r2SCAN + transition-state theory with a kT/h prefactor gives a Si dangling bond (back-bonded to two Ge and one Si) near the HfO2/SiO2/Si0.75Ge0.25(001) interface with Si0.75Ge0.25 strained to Si (0.6 Å into the Si0.75Ge0.25 from interface 4, the lower (001) face of Si0.75Ge0.25 against SiO2, total charge 0, reaction: Si-H → H in one of that atom's back bonds) (remark: one path at one site in one model; the same calculation in HSE06 missed its lab check) a log10 of the zero-point-corrected forward rate per second (at 125 °C) of -5.1, a log10 of the zero-point-corrected forward rate per second (at 400 °C) of 2.5, a log10 of the zero-point-corrected reverse rate per second (at 125 °C) of 10.6 and a log10 of the zero-point-corrected reverse rate per second (at 400 °C) of 11.7.